Simulation summary

Crystal & Case & Functional & Remark & Result \\
\hline
rutile TiO$_2$ & (001) film at 25% of the full misfit strain on IrO$_2$, space group P42/mnm, ideal rutile axes with a ≤ b, single domain, T = 0 K, constant strain & r2SCAN+rVV10 with PBEsol's Born charges and ε∞ & this method missed its lab check; undoped rutile TiO2 comes out much too soft & permittivity between fields of ±1 MV/cm (normal to the film) 278; polarization induced by 1 MV/cm (normal to the film) 24.54 μC/cm²; energy density stored at 1 MV/cm (normal to the film) 10.90 J/cm³ \\
anatase TiO2 with 2 B for Ti and 1 O vacancy in 12 formula units & lowest arrangement found, stress-free, space group P1, the ideal anatase cell's axes a ≤ b, single domain at 0 K and fixed strain & DFT-PBEsol & the same calculation in r2SCAN+rVV10 missed its lab check; the cell is polar, so this may be a frozen ferroelectric's response & permittivity between fields of ±1 MV/cm (along b) 36.8; polarization induced by 1 MV/cm (along b, in the stiffer sense) 3.17 μC/cm²; energy density stored at 1 MV/cm (along b, in the stiffer sense) 1.57 J/cm³; polarization induced by 1 MV/cm (along b, in the softer sense) 3.17 μC/cm²; energy density stored at 1 MV/cm (along b, in the softer sense) 1.58 J/cm³ \\
BaSnO$_3$ perovskite & (110) film at -2% biaxial strain, space group Cmmm, pseudocubic axes a ≤ b, single domain at 0 K and fixed strain & r2SCAN+rVV10 with PBEsol's Born charges and ε∞ & not checked against measurements; functionals give different space groups & permittivity between fields of ±1 MV/cm (normal to the film) 18.9; polarization induced by 1 MV/cm (normal to the film) 1.59 μC/cm²; energy density stored at 1 MV/cm (normal to the film) 0.79 J/cm³ \\
rutile TiO$_2$ with 1 Be_Ti and 2 H_i per 8-f.u. cell & lowest-energy ordering found, stress-free lattice, symmetry P1, ideal rutile axes chosen so that a ≤ b, single domain, mechanically clamped response at 0 K & DFT-PBEsol & the same calculation in r2SCAN+rVV10 missed its lab check; the rutile cell is partly reconstructed; the cell is polar, so this may be a frozen ferroelectric's response; undoped rutile TiO2 comes out much too soft & permittivity between fields of ±1 MV/cm (along b) 71.1; polarization induced by 1 MV/cm (along b, in the stiffer sense) 6.08 μC/cm²; energy density stored at 1 MV/cm (along b, in the stiffer sense) 3.01 J/cm³; polarization induced by 1 MV/cm (along b, in the softer sense) 6.34 μC/cm²; energy density stored at 1 MV/cm (along b, in the softer sense) 3.20 J/cm³ \\